GaTlZnO4 (R3m), (11-20) slab, 6.8 Å film | PBEsol | valence band maximum below the vacuum level 6.04 eV
ordered Bi2S0.5Se1.5Te (C2/m), sheet, 2 layers | optB86b-vdW | valence band maximum below the vacuum level 5.40 eV
ordered Cd0.6Zn0.4S0.6Se0.4 (R3m), (11-20) slab, 8.1 Å film | AM05 | valence band maximum below the vacuum level 5.87 eV
Si3H, sheet | TPSS | valence band maximum below the vacuum level 4.69 eV
ordered Cd0.5Zn0.5Te (P3m1), (11-20) slab, 6.8 Å film | HSE06@PBE | valence band maximum below the vacuum level 5.95 eV
TaAlO4 (C2/m), (100) slab, 5.8 Å film | r2SCAN | valence band maximum below the vacuum level 7.97 eV
layered hexagonal AlN (P6_3/mmc), (11-20) slab, 16.5 Å film | RPBE | valence band maximum below the vacuum level 4.39 eV; vs measured: AlN (P63mc): ionisation energy = 9.5 eV (air-exposed epitaxial film, unchanged after sputter and anneal, synchrotron ARUPS)
GeCr2SiSe6 (R3), sheet, 1 layer | r2SCAN | valence band maximum below the vacuum level 5.98 eV
Al2GaAs2P (P3m1), (11-20) slab, 7.9 Å film | LAK | valence band maximum below the vacuum level 5.69 eV
MoTeSe, sheet | PBEsol | valence band maximum below the vacuum level 5.07 eV
V2NiO6 (C2/m), sheet, 2 layers | LDA | valence band maximum below the vacuum level 6.52 eV
AgO4I (I-42m), (100) slab, 13.0 Å film | PBEsol | valence band maximum below the vacuum level 6.74 eV